Simulation summary

Formula; Case; Method; Ionization energy [eV]
wurtzite BP (10-10); 5.5 Å thick film; PBE; 5.44